Simulation summary

Ti at the Σ3 (112)[11̄0] twin (coherent, symmetric tilt) in bcc Mo (1.37 solute atoms per nm²) was studied in DFT-r2SCAN (remark: this method missed its lab check; the solute's site lies off the boundary plane), where its solute segregation energy from its most stable site in bulk Mo to the most favourable segregation site (negative for exothermic segregation) equals 0.13 eV.